Simulation summary

[r2SCAN] ZnMn₂S₃ [Cmc2₁, orthorhombic]: net magnetization = 0.00 μB per atom
[r²SCAN+rVV10] Cd₄AlPTe₄ [P3, trigonal]: net magnetization = 0.00 μB per atom
[r2SCAN] K4FeTe3 [P-6m2]: net magnetization = 0.00 μB per atom
[r²SCAN+rVV10] MgSn2Sb2 [P1]: net magnetization = 0.00 μB per atom
[r²SCAN+rVV10] AsTeF [P4/nmm, tetragonal]: net magnetization = 0.00 μB per atom
[r2SCAN] NaAgCuAuS₂ [C2/m, monoclinic]: net magnetization = 0.00 μB per atom
[r2SCAN] Mn11W3N14 [C2]: net magnetization = 0.00 μB per atom
[r2SCAN] WRe₃C₂ [P6̄m2, hexagonal]: net magnetization = 0.00 μB per atom
[r2SCAN] Na4CaTeI4 [I4/mmm]: net magnetization = 0.00 μB per atom
[r²SCAN+U] Lu₂VO₅ [P2₁2₁2₁, orthorhombic] (remark: the magnetic order is undecided): net magnetization = 0.12 μB per atom
[r2SCAN] LaAl₄Si₃ [P2₁/c, monoclinic]: net magnetization = 0.00 μB per atom
[r²SCANh] Ba2Ag2PbBi2Te4 [P-3m1]: net magnetization = 0.00 μB per atom
[r2SCAN] VCrNi₂ [I4̄m2, tetragonal]: net magnetization = 0.83 μB per atom
[r²SCAN+rVV10] LaRuF₇ [P2₁2₁2₁, orthorhombic] (remark: the magnetic order is undecided): net magnetization = 0.00 μB per atom
[r2SCAN] LaMgSi₂ [Cmmm, orthorhombic]: net magnetization = 0.00 μB per atom
[r2SCAN] WFe₆Si [P4/mmm, tetragonal]: net magnetization = 1.44 μB per atom
[r²SCAN+rVV10] TaNb₂Se₅ [P2₁/m, monoclinic] (remark: the magnetic order is undecided): net magnetization = 0.10 μB per atom
[r2SCAN] WN₂ [Pn3̄m, cubic]: net magnetization = 0.00 μB per atom
[r²SCAN+rVV10] Cu₄CrSe₅ [P3̄m1, trigonal] (remark: the magnetic order is undecided): net magnetization = 0.29 μB per atom
[r²SCAN+rVV10] Ge₃As₂Se₃ [P2₁, monoclinic]: net magnetization = 0.00 μB per atom
[r2SCAN] Sc16RuGa6Al9 [Fm-3m]: net magnetization = 0.00 μB per atom
[r²SCAN+rVV10] GaAl₃O₆ [P1̄, triclinic]: net magnetization = 0.00 μB per atom
[r2SCAN] Li₂NbV₄Mo₇N₁₆ [Amm2, orthorhombic]: net magnetization = 0.00 μB per atom
[r²SCAN+rVV10] SrLuCuTe3 [Cmcm]: net magnetization = 0.00 μB per atom
[r2SCAN] rhombohedral LaAlO₃: net magnetization = 0.00 μB per atom
[r²SCAN+U] Cu₃Al₂O₆ [C2/m, monoclinic]: net magnetization = 0.00 μB per atom
[r²SCAN+rVV10] RuO₃ [R3̄c, rhombohedral] (remark: the magnetic order is undecided): net magnetization = 0.00 μB per atom
[r2SCAN] TiMo₄Re₂Se₈ [P1̄, triclinic]: net magnetization = 0.00 μB per atom
[r2SCAN] TiSi₃ [I4/mmm, tetragonal]: net magnetization = 0.00 μB per atom
[r2SCAN] Fe₂Ni₂Ir [P4̄m2, tetragonal] (remark: the magnetic order is undecided): net magnetization = 0.87 μB per atom
[r2SCAN] Fe₂SnGe [P6/mmm, hexagonal]: net magnetization = 1.18 μB per atom
[r2SCAN] CuAlW2N4 [Pnnm]: net magnetization = 0.00 μB per atom